{"formula": "GaAl2As3 (10-10) surface", "sg": "P6_3mc", "case": "3.5-Å-thick slab", "xc": "LDA", "remark": "doubtful: it includes the strain energy of another functional's geometry", "surface energy [J/m²]": 0.65}
{"formula": "ordered Hf0.25Zr0.75Se0.25Te1.75", "sg": "Pm", "case": "neutral tellurium-site vacancy (VTe) (site 5 of 7), 24-atom supercell", "xc": "LDA", "density of states within about 0.4 eV of the Fermi level [states/eV per atom]": 0.475}
{"formula": "IrNiCu2", "sg": "P4mm", "xc": "SevenNet-l3i5 (machine-learned potential)", "lowest optical phonon at the zone centre (negative if imaginary) [cm⁻¹]": 83.46}
{"formula": "TiPd4Au3", "sg": "C2/m", "case": "nickel-on-gold substitution (NiAu) (next to 4 Au and 8 Pd), substitution level 1/12", "xc": "PBEsol", "density of states within about 0.4 eV of the Fermi level [states/eV per atom]": 0.607}